Computed values

crystal  symmetry  case  functional  remark  result
V2N  P-31m  Cu migration by the vacancy mechanism, on V's site, paired with a vacancy of V  DFT (r2SCAN)  -  Bader charge of Cu (in the lowest state) 0.28 e; magnetic moment of Cu (in the lowest state) 0.0 μB; relaxation volume (in the lowest state) -2.8 Å³; shortest Cu-N distance (in the lowest state) 1.95 Å
gas-phase dissociative ionization e⁻ + HfCl3(NHMe) → HfCl2(NHMe)⁺ + Cl + 2 e⁻  -  -  r2SCAN-D4//ωB97X-D3(BJ)  not checked against measurements  thermochemical threshold energy at 0 K 12.22 eV
CCHCHC(ads) → 2 CHC(ads) on IrAl(110) with Al/Ir termination  -  -  harmonic transition-state theory on optB88-vdW//rev-vdW-DF2  the same calculation in rev-vdW-DF2 missed its lab check on barriers  log10 of the forward rate constant in s⁻¹ (200 °C) -4.4; log10 of the forward rate constant in s⁻¹ (300 °C) -1.2; log10 of the forward rate constant in s⁻¹ (400 °C) 1.0; log10 of the backward rate constant in s⁻¹ (300 °C, per site at unit coverages) 3.7
[NiF(OH)(H2O)4] in aqueous solution  -  geometry: octahedral, multiplicity: 3  B3LYP-D4/C-PCM with 12 explicit outer waters  -  mean bond length from Ni to F 2.058 Å; mean bond length from Ni to hydroxide 2.045 Å; mean bond length from Ni to water 2.123 Å; number of hydrogen bonds donated to the outer waters 8; number of hydrogen bonds accepted from the outer waters 5
gaseous Rh(NMe2)⁺  -  quartet, cation of: (dimethylamido)rhodium  ωB97M-V//ωB97X-D3(BJ)  the doublet is spin-contaminated, so the true gap may differ much; a ground state's spin is unsure  electronic energy of the doublet relative to the quartet 0.09 eV
gas-phase dissociative ionization e⁻ + Rh(cod) → Rh⁺ + cod + 2 e⁻  -  cod: 1,5-cyclooctadiene  ωB97M-V//ωB97X-D3(BJ)  not checked against measurements; far from the other functionals; an atom's spin-orbit lowering may be too small  thermochemical threshold energy at 0 K 9.85 eV
anatase TiO2  -  (001) film at +2% biaxial strain, space group I41/amd  DFT-PBEsol  not checked against measurements  lowest zone-center optical phonon (24-atom cell, no LO-TO splitting) 41 cm-1; highest zone-center optical phonon (24-atom cell, no LO-TO splitting) 768 cm-1
pair of neutral Li and Nb atoms in vacuum  -  lowest potential curve found, separated-atom asymptote set to zero  scalar-relativistic MP2  not checked against measurements; less sure, as one determinant describes the pair poorly  interaction energy (2.2 Å apart) -0.439 eV